According to DFT (r2SCAN), CaS2 [I4/mcm] (on the lattice of BaS2) has a calculated E_g (direct) of 2.183 eV.
According to hybrid DFT (HSE06), BiTeO [I4/mmm] (using the BiSeO cell parameters) (remark: doubtful) has a calculated E_g (direct) of 1.002 eV.
At the hybrid DFT (HSE06) level, NaYAs2O7 [C2] (under uniaxial strain of +1% in the [100] direction) shows a calculated E_g (direct) of 5.868 eV.
At the HSE12 level, CsGeTlCl6 [P312] shows a calculated E_g (direct) of 2.986 eV.
According to hybrid DFT (HSE06), Sc4TiO8 [C2/m] (+0.75% biaxial strain in the (010) plane) has a calculated E_g (direct) of 4.646 eV, an energy relative to the unstrained structure of 1.178 meV/atom and a mean in-plane stress σ_∥ (positive = tensile) of 2.037 GPa.
At the rSCAN level, RbLiWO4 [I-4] shows a calculated E_g (direct) of 5.375 eV.
According to HSE06+D3, AgNCO [P21/m] (+2% biaxial strain in the (001) plane) has a calculated E_g (direct) of 4.604 eV.
According to HLE17, ScGaAl2N4 [Cmmm] has a calculated E_g (direct) of 2.591 eV.
At the hybrid DFT (HSE06) level, Ca6SeS5 [P-62m] shows a calculated E_g (direct) of 3.879 eV and a directionally averaged hole effective mass (harmonic mean) of 0.485 m_e.
According to WC, LiBiSSe [R3m] has a calculated E_g (direct) of 1.161 eV.
According to hybrid DFT (HSE06), Ir2SbAsSe2 [P21] (-2.25% uniaxial strain along [001]) has a calculated E_g (direct) of 2.078 eV.
At the MS1 level, SrZn2O3 [Immm] ((001) biaxial strain, ε = -1.5%) shows a calculated E_g (direct) of 2.223 eV.
At the TASK level, MgCd2S2Te [P3m1] ((0001) biaxial strain, ε = +4.5%) shows a calculated E_g (direct) of 1.799 eV.
At the GW (G₀W₀@HSE06) level, Mg3ZnO4 [Cmmm] (ε_biax = +2% in the (001) plane, all other strains zero) shows a calculated E_g (direct) of 6.176 eV.
According to hybrid DFT (HSE06), PbMgSSe [R3m] has a calculated E_g (direct) of 1.751 eV.
According to AM05, CsRhS2 [R-3m] has a calculated E_g (direct) of 1.214 eV.
According to DFT (r2SCAN), Pb5Ge2S5Se2 [R3m] has a calculated E_g (direct) of 0.646 eV.
At the sX-LDA level, LaYO3 [P3m1] (-2.25% biaxial strain in the (0001) plane) shows a calculated E_g (direct) of 5.740 eV.
At the DFT (PBEsol) level, Rb5NaSOTe [P4mm] shows a calculated E_g (direct) of 1.137 eV.
At the DD-RSH-CAM level, barium orthothiosilicate [Ama2] shows a calculated E_g (direct) of 5.138 eV.
At the HSE06+D3 level, TiAs2O6F2 [P-3] shows a calculated E_g (direct) of 5.098 eV.
According to hybrid DFT (HSE06), Cs3KAu2AsP [Pm] ((001) biaxial strain, ε = -1%) has a calculated E_g (direct) of 1.474 eV.
At the hybrid DFT (HSE06) level, wurtzite beryllium selenide [P63mc] shows a calculated E_g (direct) of 4.993 eV. Experimentally, BeSe (zincblende, F-43m) has a smallest direct gap of 5.5 eV (direct gap at zone centre).
According to hybrid DFT (HSE06), Sr5SSe4 [I4/mmm] has a calculated E_g (direct) of 3.173 eV.